{"compound": "rock-salt CdTe", "space_group": "Fm-3m", "method": "DFT (PBEsol)", "lattice parameter along the a axis [Å]": 5.985, "ρ_calc [g/cc]": 7.436, "average nearest-neighbor distance [Å]": 2.993, "shortest Cd nearest-neighbour distance [Å]": 2.993, "longest Cd–X distance (X = first-shell neighbor) [Å]": 2.993, "measured": "CdTe (F-43m): density 5.85 g/cm³ (polycrystal, hot-pressed)"}
{"compound": "Sr2ZrPbO6", "space_group": "I4/m", "method": "DFT (PBEsol)", "formation energy per atom [eV per atom]": -2.59}
{"compound": "TiGa3O6", "space_group": "#146", "method": "DFT (PBE)", "magnetization M [μ_B/atom]": 0.09}
{"compound": "TlY2CuS4", "space_group": "#63", "method": "DFT (PBEsol)", "ρ_calc [g/cc]": 5.407, "average nearest-neighbor distance [Å]": 2.552, "lattice parameter along the a axis [Å]": 3.894, "b [Å]": 13.39, "c [Å]": 13.53, "mean distance d_avg of the 6 nearest atoms from the Tl site [Å]": 3.160}
{"compound": "CoAg", "space_group": "P63/mmc", "system": "spins ferromagnetic", "method": "DFT (PBEsol)", "density of states within about 0.4 eV of the Fermi energy [states/eV per atom]": 1.138, "spin polarisation near the Fermi level [%]": -73.22, "highest spin moment of any atom [Bohr magnetons]": 1.766}
{"compound": "GeSi3C3Sn", "space_group": "#156", "system": "P = 4.5 GPa", "method": "rev-vdW-DF2", "lattice parameter along the a axis [Å]": 3.062, "c [Å]": 13.36, "ρ_calc [g/cc]": 4.767, "average nearest-neighbor distance [Å]": 1.992, "shortest Ge nearest-neighbour distance [Å]": 2.468, "longest Ge–X distance (X = first-shell neighbor) [Å]": 2.468}
{"compound": "HfTa2N3", "space_group": "#164", "system": "cell parameters taken from HfZr2N3", "method": "DFT (r2SCAN)", "average nearest-neighbor distance [Å]": 2.279, "mean distance d_avg of the 6 nearest atoms from the Ta site [Å]": 2.277}
{"compound": "ordered Sn0.2Si0.8C", "space_group": "#160", "method": "DFT (PBE)", "c13 [GPa]": 55.74, "c33 [GPa]": 471.9, "c44 [GPa]": 125.3}